Computed values

transition-state theory on rev-vdW-DF2//r2SCAN+rVV10 (no better than guessing on published processes) run on bare TiN(100) versus amorphous SiO2 with 4.1 OH per nm², initial uptake of MoCl5 after the inhibitor aniline (100 Pa; a layer with a one-molecule gap in each cell wherever it stays), 10 Pa precursor partial pressure (remark: this method missed its lab check on sticking probabilities; first steps on ideal surfaces, not a film's selectivity; one patch of a glass that a learned potential made; the slab has a lower form; this approach missed its lab check on selectivity; uptake on SiO2 may be too low; uptake on TiN(100) is rough) finished: log₁₀(r(TiN(100))/r(SiO2)), T = 250 °C = 2.0, log₁₀(r(TiN(100))/r(SiO2)), T = 400 °C = 2.3, log₁₀(r(TiN(100))/r(SiO2)), T = 550 °C = 2.1